Formula	Symmetry	Case	Theory	Remark	Result	measured
triclinic Mg4ZrTiO8	P-1	-	rigid-ion Morse (force field)	-	shear modulus (Hill average) 42.48 GPa; Young's modulus (Hill average) 116.4 GPa; highest zone-centre vibration of the computed cell 831.4 cm⁻¹; energy of mixing from Mg2ZrO4 and Mg2TiO4 in the C2/m structure 6.388 meV/atom; Poisson's ratio (Hill average) 0.370; longitudinal speed of sound in a polycrystal 7.732 km/s	-
Cd3Ga2HfO8	P1	Ag substituting for Cd (site 3 of 3), 1 in 6	HSE06	-	substitution energy 3.0 eV	-
trigonal SrSn2Te3	P-3m1	-	PBEsol	without LO-TO splitting	highest zone-center phonon frequency 141 cm-1	-
rhombohedral CaCu4P2	R-3m	Si at the P position, sublattice concentration 1/8	PBEsol	-	density of states within about 0.4 eV of the Fermi level 0.239 states/eV per atom	-
2H-elemental silicon	-	substitutional W atom, sublattice concentration 1/36	PBEsol	-	net spin moment of the cell 2 μB; largest spin moment on one atom 1.062 μB	-
tetragonal Sc3SnO(101) slab	P4/mbm	slab thickness = 12.7 Å	BEEF-vdW	doubtful: it includes the strain energy of another functional's geometry	surface energy 1.2 J/m2	-
trigonal Nb4W2Mo3	P-3m1	Hf at the Nb position (14-fold site), sublattice concentration 1/16	r2SCAN	doubtful: the average over energy may be far from the value at the Fermi level itself, and can even change the other way	density of states within about 0.4 eV of the Fermi level 0.609 states/eV per atom	-
orthorhombic La2TeS2	Fddd	-	HSE06	-	density 4.491 g/cm³; mean distance to the nearest neighbour 2.956 Å; lattice constant a 8.495 Å; lattice constant b 12.87 Å; lattice constant c 25.40 Å; mean distance from Te to its 4 nearest neighbours 3.229 Å	-
orthorhombic lithium tetrathiophosphate (Li3PS4)	Pmn21	I at the S position (site 2 of 3), sublattice concentration 1/16	evGW@r²SCAN	-	theoretical gap between filled and empty levels 2.599 eV	-
wurtzite cadmium(II) telluride	-	-	r2SCAN	-	lattice constant a 4.636 Å; lattice constant c 7.602 Å	a = 4.57, c = 7.47 Å (wurtzite, 298 K)
orthorhombic TaCo5	Cmmm	-	EAM (force field)	-	lowest optical phonon at the zone centre (negative if imaginary) 135.3 cm⁻¹	-
B2 ScPt	Pm-3m	(110) surface, 9.2 Å film	rev-vdW-DF2	-	work function 3.8 eV	-
monoclinic Sr2Cu2O3	C2/m	-	r²SCANh	-	theoretical band gap 3.1 eV	-
tetragonal magnesium selenate (MgSeO4)	I-4	(100) face, slab thickness = 8.1 Å	HSE06	doubtful: it includes the strain energy of another functional's geometry	surface energy 0.4 J/m2	-
orthorhombic Ca2MgNi2(100) slab	Immm	slab thickness = 12.4 Å	OFR2	-	density of states within about 0.2 eV of the Fermi level 0.505 states/eV per atom	-
tetragonal Ca2ZnNAs	P4/mmm	-	r2SCAN	-	formation energy -1.0 eV/atom	-
rhombohedral AISe (AgInSe2)	R3m	(11-20) face, slab thickness = 8.6 Å	r2SCAN	-	electron affinity 4.7 eV	-
rhombohedral Zr2AlC(11-20) slab	R-3m	slab thickness = 4.9 Å	LDA	-	density of states within about 0.2 eV of the Fermi level 0.799 states/eV per atom	-
orthorhombic ErPt	Pnma	-	PBEsol	-	net magnetic moment 1.3 μB/atom	-
V3B2	P4/mbm	Au substituting for V (12-fold site), 1 in 18	HSE06	-	density of states within about 0.4 eV of the Fermi level 0.293 states/eV per atom	-
tetragonal CsRbBa2AsSb	P4mm	-	GW (G₀W₀@HSE06)	-	theoretical band gap 1.4 eV	-
Ti2Co3Ni	R-3m	-	HSE06	doubtful: the cells may be in different spin or electronic states, so their differences needn't come from the stated change	density of states within about 0.4 eV of the Fermi level 0.887 states/eV per atom	-
K4Na2AsBi	P-6m2	-	rSCAN	-	theoretical widest gap near the Fermi level 0.286 eV; theoretical gap between filled and empty levels 0.286 eV	-
MoReS3Te	Pmn21	sheet, 2 layers	rVV10	doubtful	work function 4.6 eV	-
tetragonal Cu2PtNiAl4	P4/mmm	-	r2SCAN	-	bulk modulus 165 GPa	-
Zn8AgSe9	P1	close pair	HSE06	doubtful: it includes the strain energy of another functional's geometry	interaction energy of the pair (negative for attraction) -0.289 eV	-
trigonal SrSnTeO6	P312	In at the Sn position, sublattice concentration 1/6	PBEsol+D3(BJ)	-	net spin moment of the cell 1 μB; largest spin moment on one atom 0.088 μB	-
tetragonal Zn2Ga	I4/mmm	Cd at the Ga position, sublattice concentration 1/9	HSE06	-	substitution energy 0.1 eV	-
cubic Sr4Sb3	I-43d	neutral vacancy on the Sb sublattice, calculated in a cell of 28 atoms	PBEsol+D3(BJ)	-	density of states within about 0.4 eV of the Fermi level 0.475 states/eV per atom	-
La2Ni3Ge	P-6m2	-	PBEsol	-	density of states within about 0.2 eV of the Fermi level 0.678 states/eV per atom; shear modulus (Hill average) 28.54 GPa; Young's modulus (Hill average) 77.96 GPa; elastic constant C11 149.4 GPa; elastic constant C12 103.6 GPa; elastic constant C13 65.90 GPa	-
tetragonal ordered SrSe0.8Te0.2(001) slab	I4/m	slab thickness = 9.4 Å	r²SCAN+D3(BJ)	-	electron affinity 2.1 eV	-
cubic Ba2OsInO6	Fm-3m	Sr at the Ba position, sublattice concentration 1/8	HSE06	not the ground state	substitution energy 0.2 eV	-